We ran a learned potential, on a structure that the potential relaxed and DFT didn't on orthorhombic Be2O7Ta2 (Pnma) and found that its volume of the MLFF-optimized structure without DFT optimization is 9.30 Å^3/atom, its E_f (MLIP energy and geometry, not DFT-relaxed) is -3.025 eV atom⁻¹ and its MLIP energy above competing phases (MLIP-relaxed structure, no DFT relaxation) is 83 meV/atom.
When orthorhombic BBa5InIrPt (Ima2) is calculated with a learned potential, on a structure that the potential relaxed and DFT didn't, the volume of the MLFF-optimized structure without DFT optimization is 35.46 Å^3/atom, the E_f (MLIP energy and geometry, not DFT-relaxed) is -0.301 eV atom⁻¹ and the MLIP energy above competing phases (MLIP-relaxed structure, no DFT relaxation) is 159 meV/atom.